Simulation summary

polar orthorhombic (Pca21) ZrO2, (011) film at -2% biaxial strain, uniform polarization reversal with oxygen crossing the cation planes, through Pbcm by r²SCAN+rVV10 (remark: not checked against measurements) => switching barrier 122.7 meV per formula unit, spontaneous polarization (half the charge switched along c) 64.6 μC/cm², spontaneous polarization (normal to the film) 46.5 μC/cm²
divanadium nitride (V2N) (P-31m), silicon interstitial by PBEsol on r²SCAN geometries (remark: not checked against measurements) => solution energy (against bulk Si) 4.03 eV
diamond cubic Si (Fd-3m), As on Si's site next to interstitial Si, net spin 0 μB at charge +1 and 1 μB at charge 0 by r2SCAN (remark: it has rearranged away from the named sites; this method missed its lab check) => transition level above valence band (+1/0) 0.13 eV, transition level below conduction band (+1/0) 0.65 eV
HI* decomposition into H* + I* on aluminum/scandium-terminated Al3Sc(111) with 6.0 I per nm² already adsorbed, surface cell area 1.16 nm² by RPBE//rev-vdW-DF2 (remark: it binds differently on the clean surface; the clean surface's value is doubtful) => energy of the transition state less that on the clean surface, both relative to the gas 0.71 eV
fluorine diffusion along the (11-24)[1-100] symmetric tilt grain boundary in hexagonal close-packed ruthenium by RPBE (remark: the same calculation in r2SCAN missed its lab check) => migration barrier of the interstitial F (along [1-100]) 1.13 eV, migration barrier of the interstitial F (along [22-4-3]) 1.07 eV
diamond (110) face with all other surface sites capped by H atoms, reaction CH3* + H* → CH4(g) (recombinative desorption) at two bonded surface atoms (C-CH3 and C-H), 1.07 nm² surface cell by HSE06-D3(BJ)//r²SCAN+rVV10 (remark: not checked against measurements) => reaction energy (to the separated products) 2.15 eV, reaction energy (to the adsorbed products, before desorption) 1.99 eV, desorption energy of the gaseous product 0.16 eV
2H-aluminium nitride, strontium atom occupying an aluminum lattice site, total spin moment of 2 μB in the +1 charge state and 1 μB in the 0 charge state by HSE06 (remark: the carrier changes its orbital on the way; such barriers missed their lab check, and real ones can be far lower) => Marcus capture barrier (hole capture at charge 0) 0.00 eV
wurtzite gallium mononitride (P6_3mc), oxygen atom occupying a nitrogen lattice site paired with a manganese atom occupying a gallium lattice site, charge +1, spin 2, about Cs symmetry, nucleus: Ga with 4 N at 1.93 to 1.95 Å, 3.23 Å from the atom with the most spin, mean of 2 alike by r²SCAN on HSE06 geometries => quadrupole coupling eQVzz/h of ⁶⁹Ga -3.75 MHz, net spin on the atom (in its Voronoi cell) 0.014 electrons
initially clean Mo(110) surface with H at a coverage of 28.6 × 10¹⁴ cm⁻², recoil ejection of MoH2 from the surface, outward normal recoil direction for the entire MoH2 unit, held by 6 Mo-Mo and 5 Mo-H bonds to the surface, Mo 1.59 Å below the uppermost atom, 0.84 nm² slab at 0 K by r2SCAN (remark: this method missed its lab check on differences between elements' cohesive energies) => frozen-atom removal energy (to take neutral MoH2 far away with every atom frozen) 7.22 eV
amorphous In-Ga-Zn-O (In:Ga:Zn = 4:2:3), Zn atom (neighbours O at 1.88, 1.90, 2.14 and 2.16 Å; nearest metal Ga at 2.85 Å; 5.14 Å from the defect) at an O vacancy holding one H (charge 0; as H on metal; the missing O was bonded to 3 In; nearest metals In at 2.1 Å, In at 2.2 Å, In at 2.3 Å, Ga at 3.0 Å and Zn at 3.4 Å) by r2SCAN (remark: not checked against measurements; a learned potential made the glass; it may ionize in a larger cell; the isotropic part lacks core polarization; this form is never the stable one in HSE06) => isotropic ⁶⁷Zn hyperfine coupling 11.8 MHz, principal ⁶⁷Zn hyperfine value (smallest in size) 10.4 MHz, principal ⁶⁷Zn hyperfine value (middle in size) 11.4 MHz, principal ⁶⁷Zn hyperfine value (largest in size) 13.6 MHz
near-interface O interstitial at Al2SiO5 on GaN(0001), 1.3 Å into the GaN from interface 2, the N face, (000-1), of GaN against Al2SiO5, bonded to 4 Ga at charge +2, bonded to 3 Ga at charge -2 by r2SCAN (remark: one site in one model; includes a wider rearrangement of the stack; the same calculation in HSE06 missed its lab check) => effective correlation energy U (charge 0) 1.38 eV, effective correlation energy U (charge -1) -0.16 eV
reaction IrCp(CO)2* + O* → Ir(cyclo[CCHCHCHCH])(CO)2* + OH* on Ir(111) precovered with 5.0 O per nm², surface cell area 1.61 nm² by harmonic transition-state theory on RPBE//rev-vdW-DF2 (remark: an adsorbate's ring lies on the surface, and has nearly left its metal; may be too fast, as any rise to the separated fragments isn't counted) => log10 of the forward rate constant in s⁻¹ (200 °C, per site at unit coverages) 4.8, log10 of the forward rate constant in s⁻¹ (300 °C, per site at unit coverages) 6.4, log10 of the forward rate constant in s⁻¹ (400 °C, per site at unit coverages) 7.5
gas-phase dissociation MoO2H(iPr-amd)⁺ (rearranged) → MoO2H + iPr-amd⁺ (rearranged), iPr-amd: N,N'-diisopropylacetamidinato by ωB97M-V//ωB97X-D3(BJ) (remark: not checked against measurements) => dissociation energy at 0 K 3.93 eV
corundum (aluminum(III) oxide), mercury atom occupying an aluminum lattice site, charge +1, spin 1, about C3 symmetry, nucleus: Al with 6 O at 1.82 to 1.97 Å, 2.9 Å from the atom with the most spin, mean of 3 alike by DD-PBE0 on HSE06 geometries (remark: the isotropic part lacks core polarization) => isotropic ²⁷Al hyperfine coupling a -5.62 MHz, axial ²⁷Al hyperfine coupling b (A∥ = a + 2b) 0.29 MHz
bare GaP(110), etch step *GaCl + HCl(g) → *GaCl-Cl + H (on 1 P), where Cl is shared with Ga (HCl splitting its H-Cl bond; once the site has reacted with 1 HCl), 1.25 nm² cell by r²SCAN+rVV10 (remark: not checked against measurements) => adsorption energy before reaction (negative if bound) -0.76 eV, reaction energy (from the separated reactants to the product) -0.59 eV
(0001) surface of β-Si3N4 bearing 6.0 NH2 and 6.0 NH per square nanometer, band of the Hf-N stretch of NH2 bonded to Hf (mixed with the rock of NH2 bonded to Hf and Si; one mode per cell) at the reacting site after the step N-HfCl3* + NH3 → N-HfCl2(NH2)* + HCl (earlier: HfCl4 binds at N-H and loses Cl as HCl), cell area 1.5 nm² by r²SCAN+rVV10 (remark: the product may have lower forms) => mean length of the stretching bonds 2.108 Å, Cartesian force constant between the bond's two atoms (along the bond) 11.5 eV/Å²
ZrF4(-111) in the β phase, ligand transfer F* + SnCl4 → Cl* + SnFCl3, which hands Cl to a top Zr atom (originally bonded to 6 F), 1.80 nm² surface cell by transition-state theory on HSE06-D3(BJ)//r²SCAN+rVV10 (remark: r2SCAN+rVV10 missed its lab check on barriers; a lower path may exist; the products lie above the transition state; the saddle may be that of another motion) => log10 of the rate of crossing the barrier in s⁻¹ (from the gas at 1 Torr, per free site, 150 °C) -2.0, log10 of the rate of crossing the barrier in s⁻¹ (from the gas at 1 Torr, per free site, 250 °C) -1.6, log10 of the rate of crossing the barrier in s⁻¹ (from the gas at 1 Torr, per free site, 350 °C) -1.3, log10 of the rate constant of crossing the barrier in s⁻¹ (from the adsorbed state, 150 °C) 2.4, log10 of the rate constant of crossing the barrier in s⁻¹ (from the adsorbed state, 250 °C) 4.1, log10 of the rate constant of crossing the barrier in s⁻¹ (from the adsorbed state, 350 °C) 5.3
antipolar Pbca-HfO2 with 18.8% of the host cations replaced by holmium and 4.69% of the oxygen sites left vacant to compensate, stress-free, Hf26Ho6O61 SQS supercell, one configuration by r²SCAN+rVV10 (remark: a more distorted form of the stress-free antipolar phase is lower) => volume per cation site 34.01 Å³
InAlP2 (P-4m2) doped with magnesium to 6.8×10²⁰ cm⁻³ (6.25% of the aluminum sites), ordered alloy, periodic dopants in charge state q = 0, undoped lattice parameters from r2SCAN, w/o SOC by LAK on r²SCAN geometries (remark: not checked against measurements) => shift of the valence band edge on doping (aligned at the host's cores) 0.047 eV, spectral weight kept by the valence band edge 98 %, share of the valence band edge on Mg 0.3 %, shift of the conduction band edge on doping (aligned at the host's cores) 0.051 eV, spectral weight kept by the conduction band edge 98 %, share of the conduction band edge on Mg 0.3 %
W–O bond breaking mediated by two HF in the WO3 model compound WO2(OH)-OWO2OH in water, +3 explicit H2O, 1 M etchant in already associated form, alternative to the lowest route found, entering ligand binds the metal first by LC-ωPBE-D3(BJ)/SMD//B3LYP-D4 (remark: this method missed its lab check; rough, as a constrained structure stands in for a saddle; the metal has fewer neighbors than in many solids, so may react far more easily than its film; the metal may hold too few waters; ωB97M-V's barriers on metals are below measured ones; forms with a further bridge, which can be much lower, were left out) => Gibbs energy barrier at 25 °C (largest rise from the reactants or any minimum reached first) 52.9 kJ/mol
SiH(OH)2-H + CH3CO3H reaction (Si–H oxidation, aqueous), 3 additional explicit water molecules, 1 M etchant, stepwise oxidation by r²SCAN-D4/SMD//B3LYP-D4 (remark: this method missed its lab check; in ωB97M-V/SMD it lies below a neighboring minimum, so is no barrier from that side) => Gibbs energy of the second transition state relative to the separated reactants (2 H transfers, 25 °C) 44.5 kJ/mol
transition state of the gas-phase abstraction Ru(CH2CHCHCH2)(PhEt) + O → Ru(cyclo[C(CHCH3)CHCHCHCHCH])(CH2CHCHCH2) + OH, triplet path; PhEt: ethylbenzene by ωB97X-V => C-H distance (breaking bond) 1.33 Å, C-H Mayer bond order (breaking bond) 0.50, O-H distance (forming bond) 1.18 Å, O-H Mayer bond order (forming bond) 0.50
gaseous RhCl3(CO)2 by ωB97X-D3(BJ) => dipole moment 4.18 D
OH-terminated m-HfO2(-111) (terminal OH: 2.3 nm⁻², bridging OH: 2.3 nm⁻²), surface Hf atom (bonded to 7 O; 1.8 Å below the adsorbate-free surface's top heavy atom) beside intact adsorbed NbCl5, adsorbed at a surface density of 0.76 × 10¹⁴ per cm² by HSE06 ΔSCF on r²SCAN+rVV10 geometries (remark: its lab check passed, but had no case like this; a bond of the surface opens; less sure for a transition metal in a compound) => core-level Hf 4f7/2 binding-energy shift (relative to the substrate's own line) 0.19 eV
I-doped InGaZnO4 (R3m, 6.25% of O sites substituted, 3.1×10²¹ cm⁻³), Ga, Zn in separate layers, ordered array of neutral dopants, site adjacent to 1 Ga and 3 Zn atoms, undoped-host r2SCAN cell, SOC off by TASK on r²SCAN geometries (remark: not checked against measurements; the structure may be peculiar to so small a cell; its carriers are neither clearly free nor bound; the conduction band edge is ill-defined) => shift on doping of the lowest level into which the conduction band edge splits -0.477 eV, spectral weight of the lowest level into which the conduction band edge splits 74 %, shift on doping of the second-lowest level into which the conduction band edge splits 1.894 eV, spectral weight of the second-lowest level into which the conduction band edge splits 14 %
Al2O3 on InGaZn4O7 (both amorphous), added Zn atom (bonded to 4 O at 1.92 to 2.11 Å; 2.1 Å into the amorphous Al2O3 from the interface) at Zn on Al's site (charge -1; 2.1 Å into the amorphous Al2O3 from the interface) in a stack by HSE06 (remark: one small model of the interface) => intrinsic-atomic-orbital (IAO) charge of Zn (ground state) 1.54 e
NaTaO3 perovskite, P21/c phase, (111) film, biaxial strain of -2%, a ≤ b ≤ c in pseudocubic notation by r²SCAN+rVV10 (remark: this method missed its lab check; its force constants are noisier than usual; r2SCAN+rVV10 missed a lab check of how strain shifts anatase's soft mode; the soft mode is very sensitive to the pseudopotentials) => soft-mode frequency along a 137 cm-1, soft-mode frequency along b 113 cm-1, soft-mode frequency along c 113 cm-1, soft-mode share of the ionic permittivity along a 0.82, soft-mode share of the ionic permittivity along b 0.43, soft-mode share of the ionic permittivity along c 0.43
O vacancy near the SiO2/Si0.75Ge0.25(110) interface, with Si0.75Ge0.25 strained to Si, 0.1 Å into the Si0.75Ge0.25 from interface 1, total charge +1, reaction: Si-H-Si → Si-Si + H on a nearby anion by HSE06 (remark: one path at one site in one model; the products have a lower arrangement; not checked against measurements) => reverse barrier 1.61 eV, reaction energy (final less initial state) 0.27 eV
bare wurtzite ZnO(10-10) surface, F atom (bonded to 2 Zn of the surface) of reacted NF3 (split into FN (on O) and 2 × F (on Zn)), adsorbed at a surface density of 0.75 × 10¹⁴ per cm² by PBEsol ΔSCF on r²SCAN+rVV10 geometries (remark: its lab check passed, but had no case like this; other products may be lower) => core-level F 1s binding energy (from the vacuum level of the adsorbate-free surface, calibrated to one measured line) 688.95 eV
ZB gallium monoarsenide, hydrogen interstitial paired with a tellurium atom occupying an arsenic lattice site, charge 0, C3v symmetry, local vibrational mode: the highest of 2, mainly a stretch of Ga-H by r2SCAN => share of the mode's kinetic energy (on the defect's H) 0.99, angle of the motion from a ⟨111⟩ direction (for the defect's H) 0 degrees
a-GeS2, one N2 molecule by transition-state theory on r²SCAN on r²SCAN+rVV10 geometries (remark: not checked against measurements; a learned potential made the glass; uncertain by an order of magnitude or more; a real film may be far more permeable; in some cells the top is approximate, as no saddle converged, or one of the path's saddles is unconfirmed, so the barrier may be too low, or the energy may include a settling of the glass) => log10 of the permeability in mol/(m s Pa) (dilute gas, 25 °C, median over 5 cells) -27.7, log10 of the permeability in mol/(m s Pa) (dilute gas, 200 °C, median over 5 cells) -22.9, log10 of the permeability in mol/(m s Pa) (dilute gas, 400 °C, median over 5 cells) -20.4
abstraction RuH2(PF3)4(g) + CH3(g) → RuH(PF3)4(g) + CH4(g) by transition-state theory with Eckart tunneling on PW6B95-D3(BJ)//ωB97X-D3(BJ) (remark: not checked against measurements; overstated, as the saddle lies below the reactants) => log10 of the rate constant in cm³ molecule⁻¹ s⁻¹ (100 °C, high-pressure limit) -12.5, log10 of the rate constant in cm³ molecule⁻¹ s⁻¹ (200 °C, high-pressure limit) -12.5, log10 of the rate constant in cm³ molecule⁻¹ s⁻¹ (300 °C, high-pressure limit) -12.5, log10 of the rate constant in cm³ molecule⁻¹ s⁻¹ (400 °C, high-pressure limit) -12.5